First-principles data

[r2SCAN with independent particles and HSE06's gap, at long wavelengths] Ba2 O8 Sn3 (No. 11), gap: HSE06, wavelength: 589, thickness: 500: static refractive index in the independent-particle approximation = 1.794, long-wavelength birefringence in the independent-particle approximation = 0.059
[r2SCAN's bands fitted to HSE06's (with spin-orbit coupling)] Na2 O3 Si1 (No. 36): E_g used (HSE06+SOC) = 5.78 eV
[r2SCAN meta-GGA] K2 O7 Zn6 (No. 58): density ρ = 4.96 g/cm³, energy relative to competing phases = 5 meV per atom, cohesion energy = 3.63 eV/atom
[r2SCAN+rVV10] Cu2WTe4 (I-42m): density ρ = 7.01 g/cm³, energy relative to competing phases = 34 meV per atom, cohesion energy = 3.87 eV/atom
[r2SCAN meta-GGA] Co2 Fe2 Mn1 Ti3 (No. 166): density ρ = 7.01 g/cm³, energy relative to competing phases = 25 meV per atom, cohesion energy = 4.79 eV/atom, N(E_F) = 0.38 per eV per atom
[anisotropic Eliashberg theory in r2SCAN] Ag3 Ga1 (No. 187): anisotropic Migdal–Eliashberg critical temperature T_c calculated with r²SCAN = 0.6 K
[HSE06 hybrid DFT] SrCu2GeS4 (I-42m): calculated minimum direct band gap = 1.87 eV
[r2SCAN meta-GGA] LaAg10Zn2 (C2/m): average volume per atom = 18.5 Å³/atom
[HSE06 hybrid DFT] Ag2 Ge1 Mg1 S4 (No. 7): magnetization M = 0.00 μ_B/atom
[r2SCAN meta-GGA] Fe3 Nb1 Ni12 (No. 123) (remark: the magnetic order is undecided): highest magnetic moment on any atom = 3.26 μB, magnetisation μ_0M = 0.00 T, absolute DOS spin polarization at E_F = 0.00 %, energy of the lowest non-ferromagnetic order relative to the ferromagnetic state = -1 meV per magnetic atom
[r2SCAN meta-GGA] La2 Mg1 O12 Sr2 Ti3(100) surface (No. 1): surface energy γ = 1.26 J/m²
[phonons alone in PBEsol, at 300 K] C6 Ta1 Zr5 (No. 12): electron λ_mfp(300 K) = 11.1 nm
[an optimally tuned hybrid (PBE-based)] Cu3SbS3 (P212121): tuned SR EXX fraction = 25.5 %, Wannier function spread (tuning orbital) = 0.80 Å²
[r2SCAN+rVV10] Ag1 Ga1 Mg2 Se4 (No. 31), temperature: 300: c-axis lattice thermal conductivity at room temperature from the Boltzmann transport equation with r2SCAN = 1.99 W/(m K)
[r2SCAN meta-GGA] AcRh2Sn2 (P4/nmm), (100) surface: surface energy γ = 1.05 J/m²
[r2SCAN+rVV10] Ge1 S4 Sb4 (No. 164): calculated electronic band gap = 0.00 eV
[r2SCAN meta-GGA] Ge3 Ti2(150) surface (No. 64): vacuum work function = 4.32 eV
[r2SCAN+rVV10] Al2 Nb3 (No. 127): heat of formation = -0.32 eV/atom
[r2SCAN+DMFT at 600 K with a fixed double counting] Hf2Mn3Ni (P63/mmc), double counting: fixed, bands: r2scan, kelvin: 600, wavelength: 5000: energy gap of the paramagnetic phase in the DMFT optical-response calculation = 0.0 eV, reflectance at a wavelength of 5000 nm from dynamical mean-field theory = 84 %, DMFT-calculated linear absorption coefficient for 5000 nm light = 28.9 per μm, DMFT optical conductivity integrated up to 0.5 eV, normalized to the band-structure value = 95 %, solar absorptance α_s of a planar surface (DMFT) = 35.7 %, visible light transmittance of a 10 nm metal film (DMFT) = 17 %
[r2SCAN meta-GGA] H1 N2 Ti8 (No. 12): density ρ = 4.72 g/cm³, energy relative to competing phases = 50 meV per atom, cohesion energy = 5.30 eV/atom, N(E_F) = 0.65 per eV per atom
[r2SCAN meta-GGA] Hg1 Mg2 Se4 Zn1(102) surface (No. 121): surface energy γ = 0.42 J/m²
[HSE06 hybrid DFT] SiS (Cmc21): calculated minimum direct band gap = 0.90 eV
[r2SCAN+rVV10] Ge3 Pt2 (No. 62): incompressibility = 140 GPa
[r2SCAN+rVV10] In4Se3S (R3m), (11-20) surface: surface energy γ = 0.89 J/m²
[Boltzmann equation in the hybrid HSE06] O6 Ti1 V2 (No. 8) (remark: without scattering by spins): highest-to-lowest directional ratio of lattice thermal conductivity κ_l at room temperature obtained by solving the BTE with HSE06 = 1.72, smallest eigenvalue of κ_lat (HSE06, phonon BTE, T = 300 K) = 5.75 W/(m K), directionally averaged HSE06 κ_L at room temperature = 8.24 W/(m K)
[r2SCAN+rVV10] Ag2GaAlTe4 (I-4), (121) surface: surface energy γ = 0.52 J/m²
[r2SCAN+rVV10] Ba2 Pd1 Zn1 (No. 38): heat of formation = -0.40 eV/atom
[HSE06 hybrid DFT] Ca2 O4 Pt1 (No. 55): magnetization M = 0.00 μ_B/atom
[Boltzmann equation in r2SCAN+rVV10] chalcopyrite CuGaTe2, temperature: 300, grain: 2: mean κ_lat at room temperature obtained by solving the phonon Boltzmann equation with r2SCAN force constants = 13.19 W/(m K), 300 K lattice thermal conductivity (LTC) in the lowest-κ direction from r2SCAN Boltzmann transport calculations = 13.19 W/(m K), κ_L anisotropy (max/min) at room temperature from the r²SCAN phonon BTE = 1.00, ⟨Γ/ω⟩ (phonon BTE, r2SCAN, 300 K) = 0.98 %, ratio of coherence conductivity κ_c to total lattice thermal conductivity κ_L at room temperature (BTE with the r2SCAN functional) = 1.20 %, isotropically averaged lattice contribution to the thermal conductivity at room temperature for a crystallite size of 2 nm (Boltzmann equation, r2SCAN functional) = 0.652 W/(m K) [lab value: thermal conductivity = 0.064 W/(cm K) (chalcopyrite)]
[r2SCAN's bands fitted to HSE06's (with spin-orbit coupling)] In5 S7 Tl1 (No. 11), temperature: 900, bands: hse06, doping: 19: signed HSE06+SOC energy gap of the underlying bands (negative = overlap) = 1.22 eV
[r2SCAN+rVV10] Se1 Ta1 (No. 166): plasma frequency ω_p along a = 2.05 eV, intraband plasma frequency for b-axis polarisation = 2.05 eV, plasma frequency along the c axis = 0.64 eV, maximum plasma frequency over all directions = 2.05 eV
[Kwant, on bands from HSE06 with spin-orbit coupling] wurtzite-derived Zn2SbN3 (No. 36): J_peak (forward tunnelling) = 3.03 log₁₀ of A/cm², tunnelling resistance at zero bias = -4.6 log₁₀ of Ω cm², tunnel current density J_tun at a reverse voltage of 0.3 V = 4.9 log₁₀ of A/cm²